Formula; Space group; System; Functional; Result
hafnium niobium oxide (Hf3NbO8); Cmmm; -; DFT (LDA); atomic volume 10.3 Å^3/atom
FeCo2Al3 intermetallic; I4/mmm; I4/mmm order with 56% unlike pairs; MACE-MPA-0 (machine-learned potential); E_form -0.52 eV atom⁻¹
strontium chromium oxide (SrCr7O12); Im-3; -; MACE-MPA-0 (machine-learned potential); atomic volume 10.5 Å^3/atom
sodium copper nitride (Na5CuN2); I4/mmm; +1% uniaxial strain along [001], other dimensions held; WC; "average DOS within approximately ±0.2 eV of the Fermi level 0.427 states/eV per atom; ΔE vs. the undeformed cell 0.837 meV atom⁻¹; applied uniaxial stress (σ > 0 for tension) 1.118 GPa"
Nb4W2CoAg intermetallic; R-3m; -; DFT-PBEsol; total magnetic moment per atom 0.13 μB per atom
potassium scandium fluoride (K3ScF6); I4/m; -; DFT-HSE06; E_form -3.44 eV atom⁻¹
CoCu4In; F-43m; -0.8% biaxial strain in the (001) plane; DFT-PBEsol; atomic volume 12.8 Å^3/atom
antiperovskite FeCo3N; -; -; DFT-PBEsol; atomic volume 10.0 Å^3/atom